{"compound": "rhombohedral aluminum rhodium oxide (AlRhO3)", "space_group": "R3m, No. 160", "method": "HSE06 hybrid DFT", "formation energy [eV per atom]": -2.04}
{"compound": "orthorhombic titanium orthosilicate", "space_group": "Cmcm, No. 63", "method": "r2SCAN meta-GGA", "formation energy [eV per atom]": -3.04}
{"compound": "rhombohedral thallium calcium oxide (Tl8CaO5)", "space_group": "R-3m, No. 166", "method": "r2SCAN meta-GGA", "formation energy [eV per atom]": -1.03}
{"compound": "monoclinic thulium sulfide (Tm11S14)", "space_group": "Cm, No. 8", "method": "r2SCAN meta-GGA", "formation energy [eV per atom]": -2.34}
{"compound": "palmierite-type tribarium phosphate", "method": "r2SCAN meta-GGA", "formation energy [eV per atom]": -3.15, "expt.": "formation enthalpy -992 kcal/mol, or -3.31 eV/atom (298 K)"}
{"compound": "Pr2BC2", "space_group": "I4/mmm", "method": "r2SCAN meta-GGA", "formation energy [eV per atom]": -0.41}
{"compound": "orthorhombic rubidium yttrium fluoride (Rb2YF5)", "space_group": "Pnma, No. 62", "method": "r2SCAN meta-GGA", "formation energy [eV per atom]": -3.75}
{"compound": "cubic beryllium telluride", "space_group": "F-43m, No. 216", "method": "r2SCAN+rVV10", "formation energy [eV per atom]": -0.46}
{"compound": "B20 cobalt monosilicide", "space_group": "P213, No. 198", "method": "r2SCAN meta-GGA", "formation energy [eV per atom]": -0.47, "expt.": "formation enthalpy -100 kJ/mol, or -0.52 eV/atom (298 K)"}
{"compound": "monoclinic scandium hafnium tantalum carbide (ScHf2Ta3C6)", "space_group": "C2/m, No. 12", "method": "r2SCAN meta-GGA", "formation energy [eV per atom]": -0.92}
{"compound": "Y2Si2O7", "space_group": "Cm", "method": "r2SCAN meta-GGA", "formation energy [eV per atom]": -3.28}
{"compound": "TaZn2", "space_group": "Fd-3m", "method": "r2SCAN meta-GGA", "formation energy [eV per atom]": -0.16}
{"compound": "RbZn2Sb2", "space_group": "Pnma", "method": "r2SCAN meta-GGA", "formation energy [eV per atom]": -0.31}
{"compound": "trigonal lithium zirconium selenide (LiZrSe2)", "space_group": "P-3m1, No. 164", "method": "r2SCAN meta-GGA", "formation energy [eV per atom]": -1.55}
{"compound": "monoclinic cesium copper niobium telluride (CsCu2NbTe4)", "space_group": "C2, No. 5", "method": "r2SCAN+rVV10", "formation energy [eV per atom]": -0.59}
{"compound": "Ti6Ru5OsP6", "space_group": "Amm2", "method": "r2SCAN+rVV10", "formation energy [eV per atom]": -1.08}